According to r2SCAN on HSE06 geometries, a nearest-neighbor P_N–Li_Ga pair in wurtzite gallium nitride in P6_3mc, #186 (charge -1, spin 1/2, about C3v symmetry, nucleus: Ga with 4 N at 1.89 to 1.97 Å, 3.62 Å from the atom with the most spin, mean of 6 alike) has a ⁶⁹Ga quadrupole coupling constant of -19.4 MHz and a ∫(ρ↑ − ρ↓) dV over the atom's Voronoi cell of -0.002 electrons.

At the one-shot HSE06 on r2SCAN+rVV10 orbitals and geometries level, an unsupported (11-20) slab of corundum-type α-Al2O3 (space group R-3c) containing 6 cation layers (indexed with a = 4.8 Å, b = 4.8 Å, c = 13.0 Å, 1 × (O → 2 Cl) per 36 Å² surface cell on each side) (remark: this method missed its lab check; the k-mesh can miss a band edge) shows an average bulk-referenced IP of the two surfaces of 9.15 eV.

At the HSE06 hybrid DFT level, the point defect S_i in cubic aluminum arsenide (in the most stable geometry along its diffusion pathway) (remark: not checked against measurements) shows a minimum principal component of the elastic dipole tensor for q = 0 (positive = expansive) of 3.4 eV, an intermediate principal elastic dipole component, charge 0 (sign convention: positive = expansive) of 7.1 eV and a largest principal value of the elastic dipole tensor in charge state 0 (positive for lattice expansion) of 18.2 eV.

According to r2SCAN+rVV10, the etch step (*NH)Si(CH3)3 + HCl(g) → *NH2 + SiCl(CH3)3(g) (HCl breaking the last Si-N back bond) on α-cristobalite SiO2 cut along the (101) plane and hydroxylated to 4.9 Q³ Si–OH groups per nm² (1.63 nm² supercell) (remark: the saddle covers only a later part of the step) has a Si-Cl distance at the transition state (a bond that the reaction forms) of 2.36 Å, a N-H distance at the transition state (a bond that the reaction forms) of 1.02 Å, a scissile Cl–H bond length in the transition structure of 2.50 Å and a scissile Si–N bond length in the transition structure of 2.33 Å.

At the PBEsol ΔSCF on r2SCAN+rVV10 geometries level, a C atom (in C2H6Al; bonded to 3 H and Al; C-Al 1.95 Å) of the adsorbed product of the step AlMe3 → AlMe2* + Me* on pristine GaAs(110) (coverage = 0.74/nm2) (remark: not checked against measurements; the product may have lower forms) shows a C 1s core-level shift with respect to C bound to 3 H and Al in gaseous TMA of -1.17 eV.

At the rev-vdW-DF2 level, CH3CHI on I/Mo(110) at an I precoverage of 5.3 atoms/nm² (1.12 nm² surface supercell) (remark: this method missed its lab check on clean surfaces; the layer rearranges into a higher form than its reference, and a lower one may exist) shows a reaction energy to form it from the gases CH4, HI and H2 of 1.54 eV.

According to r2SCAN with half a core hole, an O atom (neighbours Ga at 1.81 Å (which has 4 O), In at 2.07 Å (6 O), In at 2.17 Å (5 O)) in In-Ga-O in the amorphous phase (In:Ga at. ratio 1:1) (quenched, defect-free, sample ID 5, 1 eV broadening applied, energy calibrant: measured ZnO peak) (remark: not checked against measurements; a learned potential made the glass) has a X-ray absorption cross-section σ at O K-edge peak 1 of 3 of 1.03 Mb, a cross section at the 2nd of 3 maxima in the O K-edge NEXAFS of 0.85 Mb and an oxygen K-edge X-ray absorption cross section at peak 3 of 3 of 0.73 Mb.

According to r2SCAN + Kubo-Greenwood on PBEsol geometries, I randomly substituted for Cu in copper (Cu) in Fm-3m, #225 (concentration of 5.8 per 100 host sites, no thermal vibrations, isotropic average) (remark: the lattice partly rebuilt itself on relaxing; a cell changed shape, which a film might not allow; not fully relaxed) has a ρ0 of 50.7 uOhm cm and a ρ_res/c (c = defect concentration) of 8.8 μΩ cm per % of sites.

According to HSE06 hybrid DFT, an O vacancy near the interface of orthorhombic HfO2(100) on amorphous SiO2 (0.7 Å into orthorhombic HfO2 from interface 1, site bonded to 2 Hf) (remark: one site in one model; this method missed its lab check) has a trap energy above the o-HfO2 valence band maximum, +1/0 transition of 4.89 eV, a (+1/0) thermodynamic charge transition level referenced to the conduction-band minimum of orthorhombic HfO2, positive downward of 1.14 eV, a (+1/0) charge transition level above the a-SiO2 VBM of 5.46 eV and an EC − Et (+1/0, a-SiO2) of 2.02 eV.

According to HSE06 hybrid DFT, an O vacancy with added H near the interface of amorphous HfO2 on amorphous Al2O3 (0.9 Å into the amorphous HfO2 from interface 1) (remark: one site in one model; a metastable level; the passivant doesn't stay bonded at the defect; includes a wider rearrangement of the stack; this method missed its lab check) has a (+2/+1) charge transition level above the a-HfO2 VBM of 1.40 eV.

At the r2SCAN+rVV10 level, the band of the symmetric Si-H stretch of SiH3 bonded to Si (2 modes per cell) at the reacting site after the step Si2H6(g) → SiH3* + SiH3* (at two neighbouring top atoms (bare Si and bare Si)) on otherwise hydrogen-terminated Si(111) surface (1.2 nm² supercell) (remark: the product may have lower forms) shows a mean bond length ⟨r⟩ of the stretching bonds of 1.485 Å and a Cartesian force constant of the bonded pair projected onto the bond axis of 16.6 eV/Å².

At the HSE06 on r2SCAN geometries level, a Zn atom (bonded to 5 O; 3.68 Å from the defect) at an O vacancy holding one H (charge +1; as H on metal; the missing O was bonded to 2 Ga and 1 Zn; nearest metals Ga at 1.8 Å, Zn at 2.2 Å, Ga at 2.9 Å, Zn at 3.1 Å and Zn at 3.2 Å) in amorphous oxide with a metal composition of In:Ga:Zn = 1:1:2 (remark: such values missed their lab check; a learned potential made the glass; includes a lasting rearrangement of the glass) shows a nuclear quadrupole coupling constant C_Q of ⁶⁷Zn of 26.1 MHz.